DFT results

Q: What does r2SCAN+D3(BJ) give for Hf₂TiS₃Se₂Te in No. 8?
A: The average distance d_avg from Hf to the 6 nearest atoms is 2.664 Å and the average distance d_avg from Ti to the 6 nearest atoms is 2.480 Å.